Computed values

cubic perovskite SrSiO$_3$; DD-r²SCANH with spin-orbit coupling; calculated band gap: 6.29 eV
MnCoBa$_2$O$_6$ in Cmc2$_1$; r²SCAN+U; calculated band gap: 1.30 eV